amorphous RuO2 film on Ru(0001) bearing 3.8 OH/nm² (model of the native oxide on Ru), reaction O-[C3H9Si]* + Hf(NMe2)4 → O-Hf(NMe2)3* + [C3H9Si]NMe2 (Hf(NMe2)4 = tetrakis(dimethylamido)hafnium) at a full inhibitor layer of (dimethylamino)trimethylsilane (bound by SiMe3(NMe2) + H* → SiC3H9* + C2H7N; 2.5 per nm²), 1.57 nm² supercell
functional: optB88-vdW//r²SCAN+rVV10
remark: not checked against measurements; a structure isn't fully relaxed; from a constrained structure, not a true saddle; its electronic state is in doubt; one patch of a glass that a learned potential made; the true top may be higher
energy of the transition state with respect to the separated reactants: 1.51 eV
activation energy Ea referenced to the adsorbed state: 2.43 eV

decomposition of surface-bound SiH2CH3 to SiHCH3* and H* on Ru/Si-terminated CsCl-type RuSi (110)
functional: r²SCAN+rVV10//rev-vdW-DF2
remark: not checked against measurements
reaction energy with each species adsorbed separately: 0.17 eV

hydroxylated (0001) surface of wurtzite ZnO with 5.6 bridging OH groups per nm², O atom (bonded to Mo, and to Zn of the surface) of intact adsorbed MoO2Cl2, surface concentration Γ = 0.92 nm⁻²
functional: r²SCAN ΔSCF on r²SCAN+rVV10 geometries
remark: its lab check passed, but had no case like this; the slab has an unscreened polarization field; partly dissociated, with a bond stretched by over 18%; a bond of the surface opens
final-state relaxation term in BE(O 1s) − BE(substrate O 1s): -0.06 eV

the gas-phase dissociative ionization e⁻ + OsO2F → OsOF⁺ + O + 2 e⁻
functional: PBE0-D3(BJ)//ωB97X-D3(BJ)
remark: not checked against measurements; a ground state's spin is unsure
thermochemical threshold Eth(0 K): 15.59 eV

a-In–Ga–Zn–O with cation ratio In:Ga:Zn = 5:1:3, Zn atom (bonded to 4 O; to 5 O without the defect; 3.58 Å from the defect) at interstitial H (charge +1; as a hydroxyl; nearest metals Zn at 2.4 Å, In at 2.7 Å, Ga at 2.8 Å, In at 2.8 Å and Zn at 3.0 Å)
functional: HSE06 on r²SCAN geometries
remark: such values missed their lab check; a learned potential made the glass
⁶⁷Zn quadrupolar coupling constant C_Q: 15.7 MHz

second transition state in the aqueous oxidation of the Si-Si bond of SiH2(OH)-SiH2OH (a cluster model of silicon) by H2O2, 3 further explicit waters, etchant at 1 mol/L, multistep oxidation; at this point: 2 H transfers
functional: B3LYP-D4/C-PCM
interatomic distance r(Si-Si) for the bond to the departing group: 2.364 Å
unsigned wavenumber of the imaginary mode: 613 1/cm

uncovered (111) face of iridium, O atom (bonded to 3 Ir of the surface) of reacted O3 (split into O2 (on Ir) and O (on Ir)), surface concentration Γ = 0.98 nm⁻²
functional: r²SCAN ΔSCF on r²SCAN+rVV10 geometries
remark: other products may be lower
binding energy Eb of the oxygen 1s level with respect to the Fermi energy after calibration to one experimental line: 530.13 eV

SiClOC(CH3)(CHC(CH3)(O))_ad → acac_ad + SiCl_ad on RhSi(011) (MnP prototype, Si termination, b < a < c), acac: acetylacetonate
functional: r²SCAN+rVV10//rev-vdW-DF2
remark: not checked against measurements
reaction energy with each species adsorbed separately: 1.04 eV

oxygen vacancy in amorphous In–Ga–O (In:Ga = 1:1), S4 (180-atom structural model)
functional: r²SCAN + transition-state theory
remark: a learned potential made the glass; not checked against measurements; corrected for the glass's own relaxation
log₁₀(D / cm² s⁻¹) in charge state +2 at 100 °C: -21.8
log₁₀(D / cm² s⁻¹) in charge state +2 at 200 °C: -17.5
log₁₀(D / cm² s⁻¹) in charge state +2 at 300 °C: -14.6
log₁₀(D / cm² s⁻¹) in charge state +2 at 400 °C: -12.7

GaMe3 adsorbed on Si(110), with one H on each top Si atom, coverage 0.80 per nm², intact
functional: rev-vdW-DF2//r²SCAN+rVV10
remark: not checked against measurements
adsorbate binding energy Eb (more negative = stronger binding): -0.40 eV

rhombohedral germanium telluride, substitutional zirconium on the germanium site
functional: r²SCAN+rVV10
remark: the spin is unsure
number of singly occupied orbitals in the +2 charge state: 0.0
number of singly occupied orbitals in the +1 charge state: 1
number of singly occupied orbitals in the 0 charge state: 0.0
local magnetic moment on the Zr atom in charge state +1, within its PAW sphere: 0.26 μB

zirconium nitride (Fm-3m, cubic), vacancy-mediated migration of aluminum, replacing zirconium, with a zirconium-site vacancy as its partner
functional: DFT-r2SCAN
remark: not checked against measurements
solute–vacancy binding enthalpy at 0 K (positive when the pair is bound): 0.30 eV

sapphire (alumina), germanium interstitial migration, path: the lowest for long-range travel within one plane, charge 0
functional: DFT-PBEsol
remark: not checked against measurements
ΔP_min, lowest principal value of the transition-state elastic dipole tensor less the orientational average of the ground-state one (P > 0 for expansion): -6.7 eV
middle eigenvalue of ΔP = P_saddle − ⟨P_ground state⟩, with ⟨ ⟩ the average over orientations (positive for lattice expansion): 8.7 eV
highest principal value of the activation elastic dipole tensor (saddle point minus orientation-averaged ground state, positive for expansion): 24.2 eV

freestanding AlN thin film with (0001) orientation and 2 cation layers derived from the wurtzite structure (P63mc), bare, faces named by its polarization as cut
functional: r²SCAN on r²SCAN+rVV10 geometries
remark: not checked against measurements; the film left that phase as it relaxed, and what it became depends on the search
surface excess energy per unit area relative to the parent crystal, averaged over both sides: 1.426 J m-2
energy referenced to the bulk hexagonal wurtzite (P63mc) crystal: 741.4 meV per cation
difference in vacuum energy level, positively poled face minus negatively poled face: 0.00 eV

silicon carbide (P6_3mc, hexagonal), C primary knock-on atom (PKA), 4H polytype, on one of the polytype's inequivalent sites, bonded to 4 Si, 192-atom cell at 0 K, kicked about 3° off [11-20], 36° from pointing at a bonded neighbour, on a line that passes 0.2 Å from the C atom 3.1 Å ahead, one trajectory after a recoil of 20.6 eV
functional: DFT-r2SCAN
remark: not checked against measurements
total formation energy of the relaxed residual defects: 10.43 eV

the gas-phase ion-pair formation e⁻ + BiO → Bi⁺ + O⁻ + e⁻
functional: B2GP-PLYP-D3(BJ)//ωB97X-D3(BJ)
remark: not checked against measurements; an atom's spin-orbit lowering may be too small
thermochemical threshold Eth(0 K): 9.63 eV

t-HfO2 (112) slab in vacuum (P42/nmc, 8 cation layers), indexed with a = 3.6 Å, b = 3.6 Å, c = 5.2 Å, 3 × (O → NH) per 36 Å² on each surface
functional: r²SCAN+rVV10
remark: not checked against measurements
average M–NH bond length for surface NH coordinated to 3 cations: 2.26 Å
average net charge from Bader analysis of surface NH attached to 3 metal centers: -1.23 e
average M–NH2 bond length for surface NH2 coordinated to 2 cations: 2.38 Å
average net charge from Bader analysis of surface NH2 attached to 2 metal centers: -0.67 e
⟨M–O⟩ bond length of 3-coordinated surface O atoms: 2.12 Å
average q_Bader of surface O bound to 3 cations: -1.33 e

amorphous SiO2 with 4.1 Si-CH3 groups/nm², reaction HfCl4 → HfCl3* + Cl* (opening one of the surface's Si-O bonds), 1.45 nm² supercell, gas pressure 10 Pa
functional: transition-state theory on r²SCAN+rVV10
remark: this method missed its lab check on sticking probabilities; an unconfirmed saddle; may include the release of crowding strain; one patch of a glass that a learned potential made; the slab may have a lower form; with estimated vibrations
Arrhenius activation energy of the surface reaction starting from the adsorbed state at 250 °C: 1.96 eV
log₁₀ of the Arrhenius prefactor for the surface reaction starting from the adsorbed state, in s⁻¹, at 250 °C: 13.2
log k (base 10, k in s⁻¹) for the surface reaction from the adsorbed state at 250 °C: -5.8
log10 of the back-reaction rate constant in s⁻¹ at 250 °C: -9.6
decadic logarithm of the reaction probability per incident molecule at 250 °C: -14.5

a-In–Ga–Zn–O with cation ratio In:Ga:Zn = 2:2:1, O atom (of a hydroxyl; neighbours Ga at 1.97 Å (which has 5 O), Ga at 1.99 Å (5 O), Zn at 2.37 Å (5 O); H at 0.990 Å; 0.99 Å from the defect) at interstitial H (charge +1; as a hydroxyl; nearest metals Ga at 2.3 Å, Ga at 2.5 Å, Ga at 2.5 Å, In at 2.6 Å and Zn at 3.0 Å)
functional: LAK ΔSCF on r²SCAN geometries
remark: a learned potential made the glass; without the cell's charged background, about 0.2 eV higher per unit of positive charge
ΔEB(O 1s) with respect to the pristine-film O average: 1.71 eV

solid SiH3I, molecular crystal, space group P21/c, 4 formula units per primitive cell
functional: rev-vdW-DF2
calculated density: 2.748 g/cm3
length of the unique-axis lattice vector: 8.287 Å
lowest non-acoustic phonon frequency at the Gamma point: 27 1/cm

hydroxylated rutile SnO2(110) with 4.7 terminal and 4.7 bridging OH groups per nm², reaction O-H* + SnI4 → O-SnI3* + HI (first ligand exchange), 1.29 nm² surface cell
functional: r²SCAN+rVV10
remark: this method missed its lab check on barriers; a higher saddle may lie on the way; no saddle was found; other bonds change too; sensitive to the slab's thickness
Ea (relative to the adsorbed state): 1.13 eV

a free-standing (111) film of 5 cation layers cut from non-polar orthorhombic (Pbcn) Hf0.5Zr0.5O2, indexed on a 4.9 × 5.7 × 5.2 Å cell, Hf and Zr in alternate planes, with 4 H2O taken up on each face per 48 Å² cell
functional: r²SCAN+rVV10
remark: this method missed its lab check
surface formation energy (mean of both faces, relative to the crystal and free H2O at 0 K): -0.30 J m-2
ΔE per adsorbed H2O with respect to the clean film (negative when adsorption is favored): -1.444 eV

gas-phase electron-impact dissociative ionization e + MoCl4(OH) → MoCl4⁺ + OH + 2e
functional: PBE0-D3(BJ)//ωB97X-D3(BJ)
remark: not checked against measurements
thermochemical threshold Eth(0 K): 11.23 eV

Cu2O(100) with 5.6 bridging OH/nm² (model of native copper oxide), reaction O-H* + HfCl4 → O-HfCl3* + HCl at a full inhibitor layer of ethanol (bound by EtOH + OH* → C2H5O* + H2O; 5.6 per nm²), less one molecule per cell,, 1.43 nm² supercell, gas pressure 10 Pa
functional: transition-state theory on HSE06-D3(BJ)//r²SCAN+rVV10
remark: not checked against measurements; with estimated vibrations
log10(r_net / s⁻¹) per site at 150 °C, competing reactions neglected: 2.2
log10(r_net / s⁻¹) per site at 250 °C, competing reactions neglected: 1.9
log10(r_net / s⁻¹) per site at 350 °C, competing reactions neglected: 1.5